{"compound": "gas-phase reaction InCl3(NCMe) → InCl3 + MeCN", "system": "NCMe: acetonitrile", "method": "a collision-limit estimate on ωB97M(2)//PBE0-D3(BJ)", "remark": "not checked against measurements", "log10 of an upper bound on the high-pressure rate constant in s⁻¹ (200 °C)": 6.9, "log10 of an upper bound on the high-pressure rate constant in s⁻¹ (300 °C)": 8.6, "log10 of an upper bound on the high-pressure rate constant in s⁻¹ (400 °C)": 9.9}
{"compound": "the coincidence interface of RhAl(110) with O-terminated α-quartz SiO2(0001)", "system": "matched at 10:6 surface cells, rotated by 0°, SiO2 strained by 0.9% and -1.1%", "method": "r²SCAN+rVV10", "remark": "the same calculation in r2SCAN missed its lab check; an idealized interface; a lower structure may exist; the partner has distorted; the bare oxygen-rich face may have a lower form", "work of adhesion [J/m²]": 5.23}
{"compound": "pristine α-Al2O3(0001)", "system": "surface Al atom (bonded to 5 O; 1.5 Å below the adsorbate-free surface's top heavy atom) beside reacted SiI4 (split into I3Si (on Al and O) and I (on Al)), adsorbed at a surface density of 0.73 × 10¹⁴ per cm²", "method": "PBEsol ΔSCF on r²SCAN+rVV10 geometries", "remark": "its lab check passed, but had no case like this; other products may be lower", "core-level Al 2p3/2 binding-energy shift (relative to the substrate's own line) [eV]": 0.39}
{"compound": "amorphous HfO2 with 6.7 OH/nm²", "system": "reaction Mo(C6H6)2 → Mo(C6H6)* + C6H6, supercell area of 1.19 nm²", "method": "rev-vdW-DF2//r²SCAN+rVV10", "remark": "not checked against measurements; one patch of a glass that a learned potential made", "desorption energy of the gaseous product [eV]": 0.46}
{"compound": "the reaction H2* → 2 H* on Si-terminated tetragonal MoSi2(112) precovered with 16.9 F per nm²", "system": "1.24 nm² cell", "method": "rev-vdW-DF2", "remark": "not checked against measurements; the surface itself rearranges; may include a further rebuilding of the surface", "reaction energy (each species adsorbed separately) [eV]": 0.04}
{"compound": "amorphous In-Ga-O with In:Ga = 3:1", "system": "In atom (bonded to 6 O; 2.47 Å from the defect) at interstitial H (charge -1; as a hydroxyl; nearest metals Ga at 2.5 Å, Ga at 2.5 Å, In at 2.5 Å, In at 2.6 Å and In at 2.7 Å)", "method": "HSE06 on r²SCAN geometries", "remark": "such values missed their lab check, which had only other elements; a learned potential made the glass; metals trap two of the electrons, and in HSE06 such forms are almost never as stable as charge +1; the sign means little, as η is near 1", "quadrupole coupling C_Q of ¹¹⁵In [MHz]": -183}
{"compound": "methylated amorphous SiO2 with 2.8 Si-CH3/nm² and 1.4 OH/nm² (model of SiOCH)", "system": "reaction [C4H9O3P]H* + Ru(EtCp)2 → [C4H9O3P]Ru(EtCp)* + EtCpH (Ru(EtCp)2 = bis(ethylcyclopentadienyl)ruthenium) at a full inhibitor layer of butylphosphonic acid (bound by BuPO3H2 + OH* → PC4H10O3* + H2O; 0.7 per nm²), supercell area of 1.45 nm²", "method": "r²SCAN+rVV10", "remark": "one patch of a glass that a learned potential made; the slab may have a lower form", "reacting H-C distance at the transition state [Å]": 1.44, "reacting Ru-O distance at the transition state [Å]": 2.23, "reacting O-H distance at the transition state [Å]": 1.17, "reacting Ru-C distance at the transition state (shortest of 5) [Å]": 2.12, "reacting Ru-C distance at the transition state (longest of 5) [Å]": 3.07}
{"compound": "clean Rh(111) surface", "system": "Cl atom (bonded to Nb) of intact adsorbed NbCl5, adsorbed at a surface density of 1.01 × 10¹⁴ per cm²", "method": "r²SCAN+rVV10", "remark": "at best metastable, as a reacted form is lower", "bond length Cl-Nb [Å]": 2.36, "height above the adsorbate-free surface's top heavy atom [Å]": 4.5}
{"compound": "chlorine incorporated at one Si lattice site 4.6 Å beneath the NiSi2(111) surface (Si-terminated)", "method": "rev-vdW-DF2", "remark": "this method missed its lab check on pure metals", "substitution energy (Cl taken from gaseous HCl minus ½ H2, Si returned to solid Si) [eV]": 2.84}
{"compound": "an O vacancy with 2 N in place of 2 O beside it near the interface of amorphous SiO2 on amorphous InGaZnO4 (model 2)", "system": "0.4 Å into the amorphous SiO2 from interface 1", "method": "HISS", "remark": "one site in one model; a metastable level in HSE06; the same calculation in HSE06 missed its lab check", "transition level above valence band of amorphous InGaZnO4 (-1/-2) [eV]": 3.49}
{"compound": "oxygen vacancy with incorporated hydrogen near the interface between amorphous HfO2 and the amorphous In3GaZn2O8 beneath it", "system": "2.9 Å into the a-In3GaZn2O8 from interface 1", "method": "DFT (r2SCAN)", "remark": "one site in one model; includes a wider rearrangement of the stack; a lower structure may be missing; the passivant doesn't stay bonded at the defect; its depth differs with its charge; not checked against measurements", "binding energy (positive if bound) relative to a free H atom (Fermi level at the VBM of amorphous In3GaZn2O8) [eV]": 4.12, "binding energy (positive if bound) relative to a free H atom (Fermi level at mid-gap of amorphous In3GaZn2O8) [eV]": 3.53, "binding energy (positive if bound) relative to a free H atom (Fermi level at the CBM of amorphous In3GaZn2O8) [eV]": 2.94}
{"compound": "a free-standing (112) film of 6 cation layers cut from anatase (I41/amd) TiO2", "system": "with 1 × (O replaced by NH) on each face per 29 Å² cell", "method": "r²SCAN+rVV10", "remark": "not checked against measurements", "mean bond length in cation layer 1 (counted from the surface, mean of both faces) [Å]": 1.877, "mean bond length in cation layer 2 (counted from the surface, mean of both faces) [Å]": 1.938, "mean bond length in cation layer 3 (counted from the surface, mean of both faces) [Å]": 1.944}
{"compound": "AlAs", "space_group": "F-43m, cubic", "system": "vacancy-type Frank partial dislocation, b = 1/3⟨111⟩, ξ = ⟨110⟩, SF plane (111), best core geometry from the search, dipole configuration under periodic boundary conditions, core spacing 17 Å", "method": "HSE06 on r²SCAN geometries", "remark": "not checked against measurements; a split core, whose energy depends on the cell", "line energy (core, elastic and stacking fault parts, mean of the Al and As cores) [eV/Å]": 1.036}
{"compound": "bare Cu(111)", "system": "reaction [C2F3O2]* + HfCl4 → Cl* + [C2F3O2]HfCl3* at a full inhibitor layer of CF3COOH (bound by CF3COOH → C2O2F3* + ½ H2; 6.1 per nm²), 1.48 nm² cell", "method": "rev-vdW-DF2//r²SCAN+rVV10", "remark": "not checked against measurements; the top may be a constrained point on the way into the layer", "transition-state energy (relative to the separated reactants) [eV]": 1.61}
{"compound": "reaction of the OH⁻ anion with Si(OSiH3)2(OH)–OSiH3 (model compound for SiO2) that cleaves the Si–O linkage in water", "system": "extra explicit waters: 3, etchant: 1 M, mechanism: associative", "method": "ωB97M-V/SMD//B3LYP-D4", "remark": "this method missed its lab check; the change with temperature is unreliable", "Gibbs energy barrier at 80 °C (largest rise from the reactants or any minimum reached first) [kJ/mol]": 74.7, "log10 of the Eyring rate per bond in s⁻¹ (80 °C, 1 mol/L of etchant)": 1.8}
{"compound": "amorphous In-Zn-O with In:Zn = 1:2", "system": "O atom (bonded to 1 In and 3 Zn; 3.28 Å from the defect) at an O vacancy holding two H (charge 0; as two H on metals; the missing O was bonded to 4 In; nearest metals In at 2.3 Å, In at 2.6 Å, In at 2.6 Å, In at 2.8 Å and Zn at 3.0 Å)", "method": "HSE06 on r²SCAN geometries", "remark": "such values missed their lab check; a learned potential made the glass", "quadrupole coupling C_Q of ¹⁷O [MHz]": -2.39}
{"compound": "zincblende InP", "system": "defect pair of the H interstitial and N substituting for P, lowest-energy configuration for each charge state", "method": "DD-r²SCAN", "relaxation volume (charge +1, Fermi level at the valence band top) [Å³]": -4.8, "relaxation volume (charge +1, Fermi level at the conduction band bottom) [Å³]": 9.2, "slope of the formation energy with tensile biaxial strain in the (001) plane (charge +1, Fermi level at the valence band top) [meV/%]": 19, "slope of the formation energy with tensile strain under uniaxial stress along [110] (charge +1, Fermi level at the valence band top, minimum over orientations) [meV/%]": -18, "slope of the formation energy with tensile strain under uniaxial stress along [110] (charge +1, Fermi level at the valence band top, maximum over orientations) [meV/%]": 37}
{"compound": "clean GaN(0001)-2×2 with Ga adatoms", "system": "band of the Ga-H stretch of GaH bonded to three N (one mode per cell) at the reacting site after the step H2(g) → H* + H* (at an adatom and the nearest rest atom (bare Ga and bare Ga)), simulation cell of 1.0 nm²", "method": "rev-vdW-DF2", "remark": "not checked against measurements; the product may have lower forms", "infrared intensity (per cell, field normal to the surface) [km/mol]": 13}
{"compound": "rock-salt AlN doped with 41.7 at.% Lu (cation basis)", "system": "zero stress, one Al28Lu20N48 special quasirandom structure (SQS)", "method": "DFT (PBEsol)", "remark": "the same calculation in r2SCAN+rVV10 missed its lab check", "energy relative to the wurtzite phase [meV per formula unit]": 132.4}
{"compound": "PtCu3", "space_group": "Pm-3m", "system": "r2SCAN structure", "method": "LAK + Boltzmann transport with a constant mean free path", "remark": "the same calculation in r2SCAN missed its lab check; the mean Hall coefficient's sign depends on the scattering that is assumed", "ordinary weak-field Hall coefficient at 295 K (negative if electron-like) [×10⁻¹⁰ m³/C]": 0.563}
{"compound": "Hf", "space_group": "P63/mmc", "system": "Cu migration by the vacancy mechanism, on Hf's site, paired with a vacancy of Hf", "method": "optB86b-vdW on r²SCAN geometries", "remark": "not checked against measurements", "migration barrier (within the (001) plane) [eV]": 0.71, "upper bound on the migration barrier (in all three dimensions) [eV]": 0.86, "top of the highest hop in which the guest moves (above the lowest guest-vacancy pair) [eV]": 0.71, "solute-vacancy binding energy (positive if they attract) [eV]": 0.03}
{"compound": "RhAl", "space_group": "Pm-3m", "system": "interstitial O, under 1 bar of O2, if no compound forms", "method": "r²SCAN+rVV10 on rescaled r²SCAN geometries", "remark": "not checked against measurements", "log10 of the solubility in O atoms per host atom (100 °C)": -8.2, "log10 of the solubility in O atoms per host atom (400 °C)": -6.4, "log10 of the solubility in O atoms per host atom (800 °C)": -5.5}
{"compound": "OH/NH-covered β-Si3N4(0001), with 6.0 OH nm⁻² and 6.0 NH nm⁻²", "system": "reaction O-H* + RuCpEt(CO)2 → O-Ru(C5H5)(CO)2* + C2H6 (RuCpEt(CO)2 = dicarbonyl(cyclopentadienyl)(ethyl)ruthenium), lateral cell area 1.50 nm², under 10 Pa of gas", "method": "transition-state theory on rev-vdW-DF2//r²SCAN+rVV10", "remark": "not checked against measurements; the slab has a lower form", "Arrhenius activation energy of desorption of the gaseous product (250 °C) [eV]": 0.14, "log10 of the rate constant of desorption of the gaseous product in s⁻¹ (250 °C)": 12.7}
{"compound": "surface reaction Sc(C2H5)Cl2* + H* ⟶ ScCl2* + C2H6* on the Al/Sc-terminated Al3Sc(111) slab", "method": "harmonic transition-state theory on r²SCAN+rVV10//rev-vdW-DF2", "remark": "the same calculation in rev-vdW-DF2 missed its lab check on barriers", "log10 of the forward rate constant in s⁻¹ (200 °C, per site at unit coverages)": -1.4, "log10 of the forward rate constant in s⁻¹ (300 °C, per site at unit coverages)": 1.3, "log10 of the forward rate constant in s⁻¹ (400 °C, per site at unit coverages)": 3.2, "log10 of the backward rate constant in s⁻¹ (300 °C, per site at unit coverages)": 1.6}
{"compound": "reaction Ru(PhEt)(chd)* → Ru(PhEt)* + chd* on Ru(0001) precovered with 5.0 O per nm²", "system": "1.59 nm² cell, PhEt: ethylbenzene, chd: 1,3-cyclohexadiene", "method": "rev-vdW-DF2", "remark": "this method missed its lab check on clean surfaces' barriers; DFT didn't follow the whole path", "activation barrier from the adsorbed reactant [eV]": 3.85, "energy of the transition state relative to the gas-phase reactant [eV]": 2.03}
{"compound": "GaTa4Se8", "space_group": "F-43m", "system": "r2SCAN structure", "method": "LAK", "ballistic conductance per area (across the (001) plane) [×10¹⁵ S/m²]": 0.165, "ballistic conductance per area (across the (110) plane) [×10¹⁵ S/m²]": 0.156, "ballistic conductance per area (across the (111) plane) [×10¹⁵ S/m²]": 0.151}
{"compound": "AlB2-type VB2", "space_group": "P6/mmm, hexagonal", "method": "r²SCAN+rVV10//rev-vdW-DF2", "remark": "not checked against measurements", "harmonic free energy of formation at 200 °C [eV/atom]": -0.773, "harmonic free energy of formation at 300 °C [eV/atom]": -0.769, "harmonic free energy of formation at 400 °C [eV/atom]": -0.766}
{"compound": "NHN adsorbed on the N/Ti termination of TiN(100)", "method": "optB88-vdW//rev-vdW-DF2", "remark": "the same calculation in rev-vdW-DF2 missed its lab check", "formation energy (against NH3(g) and H2(g)) [eV]": 1.71}
{"compound": "amorphous mixed oxide of indium, gallium and zinc in the atomic proportions 2:2:1", "system": "Ga atom (bonded to 4 O; 3.91 Å from the defect) at interstitial H (charge -1; as a hydroxyl; nearest metals Zn at 2.3 Å, Ga at 2.4 Å, Ga at 2.4 Å, In at 2.8 Å and In at 2.9 Å)", "method": "DFT (r2SCAN)", "remark": "such values missed their lab check; a learned potential made the glass; it may ionize in a larger cell; metals trap two of the electrons, and in HSE06 such forms are almost never as stable as charge +1; the sign means little, as η is near 1", "quadrupole coupling C_Q of ⁷¹Ga [MHz]": -8.0, "field-gradient asymmetry η": 0.94}
{"compound": "amorphous In-Ga-Zn oxide (In:Ga:Zn = 1:1:4)", "system": "Zn atom (bonded to 4 O; 3.84 Å from the defect) at an O vacancy (charge 0; the missing O was bonded to 1 In, 1 Ga and 1 Zn; nearest metals In at 1.9 Å, Zn at 2.0 Å, Ga at 2.0 Å, Zn at 3.2 Å and Zn at 3.3 Å)", "method": "HSE06 on r²SCAN geometries", "remark": "such values missed their lab check; a learned potential made the glass; it may ionize in a larger cell", "quadrupole coupling C_Q of ⁶⁷Zn [MHz]": -30.6}
{"compound": "gas-phase reaction CrO2(OEt)2 → CrO2(OEt) + OEt", "method": "ωB97M(2)//PBE0-D3(BJ)", "remark": "not checked against measurements", "bond dissociation enthalpy at 298 K [kJ/mol]": 349.8}
{"compound": "wurtzite AlN", "system": "Si interstitial, minimum-energy geometry along the jump path", "method": "hybrid DFT (HSE06)", "remark": "depends on the cell's size; a rival form or path lies close; not checked against measurements", "lowest principal value of the elastic dipole (positive if it expands the crystal) (charge +4, Fermi level at the valence band top) [eV]": -3.9, "middle principal value of the elastic dipole (positive if it expands the crystal) (charge +4, Fermi level at the valence band top) [eV]": -1.7, "highest principal value of the elastic dipole (positive if it expands the crystal) (charge +4, Fermi level at the valence band top) [eV]": 28.8}